| Crystal | System | Functional | Result |
|---|---|---|---|
| gaseous TiCl3(NEtMe) | name: trichloro(ethylmethylamido)titanium | ωB97M-V without VV10//ωB97X-D3(BJ) | total dipole moment 4.31 D |
| Sc–Kr pair (neutral atoms, isolated) | lowest electronic state located, positive if the negative end points away from Kr | scalar-relativistic r2SCAN | electric dipole moment at an internuclear distance of 1.2 Å 0.27 D; electric dipole moment at an internuclear distance of 1.3 Å -0.50 D; electric dipole moment at an internuclear distance of 1.4 Å -0.46 D; electric dipole moment at an internuclear distance of 1.5 Å -0.17 D; electric dipole moment at an internuclear distance of 1.6 Å 0.27 D; electric dipole moment at an internuclear distance of 1.8 Å 1.41 D |
| gaseous BH2(OMe) | - | PBE0-D3(BJ) | permanent dipole moment 1.63 D; HOMO level -8.62 eV; calculated HOMO/LUMO gap, ΔE_H-L 8.11 eV; zero-point correction 167.5 kJ/mol; standard absolute molar entropy, 298 K 268 J/(mol K); wavenumber of the strongest IR-active mode in the harmonic approximation 1401 cm^-1 |
| gaseous PtH(OH)Cl2(CO)2 | - | ωB97X-D3(BJ) | permanent dipole moment 3.75 D |
| gaseous AlH(N(CH3)2)(CH3) | - | ωB97X-D3(BJ) | permanent dipole moment 0.88 D |
| gaseous SiMe(NCO) | name: (isocyanato)(methyl)silicon | ωB97M-V without VV10//ωB97X-D3(BJ) | total dipole moment 2.09 D |
| gaseous AlCl2(O2CH) | - | PBE0-D3(BJ) | permanent dipole moment 3.22 D; HOMO level -9.21 eV; calculated HOMO/LUMO gap, ΔE_H-L 7.51 eV; zero-point correction 74.4 kJ/mol; standard absolute molar entropy, 298 K 347 J/(mol K); wavenumber of the strongest IR-active mode in the harmonic approximation 1604 cm^-1 |
| gaseous Ta(NEt)(OiPr)3 | - | PBE0-D3(BJ) | permanent dipole moment 1.25 D; HOMO level -6.76 eV; calculated HOMO/LUMO gap, ΔE_H-L 6.53 eV; zero-point correction 959.9 kJ/mol; standard absolute molar entropy, 298 K 666 J/(mol K); wavenumber of the strongest IR-active mode in the harmonic approximation 1170 cm^-1 |
| gaseous HfCl3(hmds) | hmds: bis(trimethylsilyl)amido | PBE0-D3(BJ) | permanent dipole moment 3.61 D; HOMO level -7.66 eV; calculated HOMO/LUMO gap, ΔE_H-L 6.26 eV; zero-point correction 611.3 kJ/mol; standard absolute molar entropy, 298 K 663 J/(mol K); wavenumber of the strongest IR-active mode in the harmonic approximation 901 cm^-1 |
| gaseous InCl(NH2) | name: amidochloroindium | ωB97M-V without VV10//ωB97X-D3(BJ) | total dipole moment 3.21 D |
| gaseous BaF2 | name: barium difluoride | ωB97M-V without VV10//ωB97X-D3(BJ) | total dipole moment 6.66 D |
| gaseous ZrPh(OMe)3 | - | PBE0-D3(BJ) | permanent dipole moment 2.18 D; HOMO level -6.85 eV; calculated HOMO/LUMO gap, ΔE_H-L 6.21 eV; zero-point correction 561.6 kJ/mol; standard absolute molar entropy, 298 K 585 J/(mol K); wavenumber of the strongest IR-active mode in the harmonic approximation 1208 cm^-1 |
| Sc–Ti pair (neutral atoms, isolated) | lowest electronic state located, positive if the negative end points away from Ti | scalar-relativistic r2SCAN | electric dipole moment at an internuclear distance of 0.5 Å -0.59 D; electric dipole moment at an internuclear distance of 0.6 Å 0.01 D; electric dipole moment at an internuclear distance of 0.7 Å 0.57 D; electric dipole moment at an internuclear distance of 0.8 Å 0.45 D; electric dipole moment at an internuclear distance of 0.9 Å 0.26 D; electric dipole moment at an internuclear distance of 1 Å 0.27 D |
| Rh–Ag pair (neutral atoms, isolated) | lowest electronic state located, positive if the negative end points away from Ag | scalar-relativistic r2SCAN | electric dipole moment at an internuclear distance of 1.4 Å -1.98 D; electric dipole moment at an internuclear distance of 1.5 Å -1.46 D; electric dipole moment at an internuclear distance of 1.6 Å -1.14 D; electric dipole moment at an internuclear distance of 1.8 Å -0.49 D; electric dipole moment at an internuclear distance of 2 Å -0.48 D; electric dipole moment at an internuclear distance of 2.2 Å -0.39 D |
| gaseous IrH2(EtCp) | - | ωB97X-D3(BJ) | permanent dipole moment 3.31 D |
| F–Ga pair (neutral atoms, isolated) | lowest electronic state located, positive if the negative end points away from Ga | scalar-relativistic r2SCAN | electric dipole moment at an internuclear distance of 1 Å -2.55 D; electric dipole moment at an internuclear distance of 1.1 Å -1.94 D; electric dipole moment at an internuclear distance of 1.2 Å -1.37 D; electric dipole moment at an internuclear distance of 1.3 Å -0.80 D; electric dipole moment at an internuclear distance of 1.4 Å -0.21 D; electric dipole moment at an internuclear distance of 1.5 Å 0.40 D |
| gaseous Mo(C2H4)(CO)2 | name: dicarbonyl(ethylene)molybdenum | ωB97M-V without VV10//ωB97X-D3(BJ) | total dipole moment 5.32 D |
| an isolated pair of neutral Mo and Hg atoms | lowest electronic state found, positive if the Hg end is positive | scalar-relativistic r2SCAN | electric dipole moment at an internuclear distance of 0.4 Å -4.54 D; electric dipole moment at an internuclear distance of 0.45 Å -1.18 D; electric dipole moment at an internuclear distance of 0.5 Å -3.43 D; electric dipole moment at an internuclear distance of 0.6 Å -6.06 D; electric dipole moment at an internuclear distance of 0.7 Å -5.29 D; electric dipole moment at an internuclear distance of 0.8 Å -4.66 D |
| gaseous GeMe2Cl | name: chlorodimethylgermanium | ωB97M-V without VV10//ωB97X-D3(BJ) | total dipole moment 2.74 D |
| gaseous BCl3(OH2) | - | PBE0-D3(BJ) | permanent dipole moment 4.60 D; HOMO level -8.36 eV; calculated HOMO/LUMO gap, ΔE_H-L 7.25 eV; zero-point correction 88.1 kJ/mol; standard absolute molar entropy, 298 K 347 J/(mol K); wavenumber of the strongest IR-active mode in the harmonic approximation 891 cm^-1 |
| gaseous Ru(CH3)F4 | - | ωB97X-D3(BJ) | permanent dipole moment 2.57 D |
| gaseous Hf(OSiH2OSiH2OH)(CH3)Cp2 | - | ωB97X-D3(BJ) | permanent dipole moment 4.31 D |
| gaseous Co(CO)2 | name: dicarbonylcobalt | ωB97M-V without VV10//ωB97X-D3(BJ) | total dipole moment 0.00 D |
| Nb–Ir pair (neutral atoms, isolated) | lowest electronic state located, positive if the negative end points away from Ir | scalar-relativistic r2SCAN | electric dipole moment at an internuclear distance of 0.35 Å -0.83 D; electric dipole moment at an internuclear distance of 0.4 Å -3.81 D; electric dipole moment at an internuclear distance of 0.45 Å -2.85 D; electric dipole moment at an internuclear distance of 0.5 Å -1.57 D; electric dipole moment at an internuclear distance of 0.6 Å -3.66 D; electric dipole moment at an internuclear distance of 0.7 Å 0.84 D |